Simulation summary

At the r²SCAN+rVV10 with HSE06 band edges level, cuprite Cu2O(110) deposited on cubic BaSnO3(110) shows a valence band lineup (film measured from the substrate) of 2.19 eV and a conduction band lineup (film measured from the substrate) of 1.55 eV.
According to r²SCAN+rVV10 with HSE06 band edges, orthorhombic Ca2SnO4(010) deposited on rhombohedral MoS2(0001) has a valence band lineup (film measured from the substrate) of -0.848 eV and a conduction band lineup (film measured from the substrate) of 2.22 eV.
According to r²SCAN+rVV10 with HSE06 band edges, cubic NaBr(100) deposited on cubic GeTe(100) has a valence band lineup (film measured from the substrate) of -2.95 eV and a conduction band lineup (film measured from the substrate) of 2.10 eV.
At the r²SCAN+rVV10 with HSE06 band edges level, rhombohedral MoS2(0001) deposited on tetragonal AlInP2(112) [zincblende (110)] shows a valence band lineup (film measured from the substrate) of 0.0825 eV and a conduction band lineup (film measured from the substrate) of -0.694 eV.